Computed values

Calculations on antipolar o-ZrO2 (Pbca) with 6.25% In cation substitution compensated by 1.56% vacancies on the O sublattice (lattice-matched to the polar phase's (111) plane under 0% biaxial strain, own minimum-energy orientation, cation disorder from a single Zr30In2O63 SQS) with r2SCAN+rVV10 yield an In effective coordination number of 6.3, an average length of bonds to In of 2.186 angstrom, a Zr effective coordination number of 6.8, an average length of bonds to Zr of 2.149 angstrom, an O effective coordination number of 3.4 and an average length of bonds to O of 2.149 angstrom.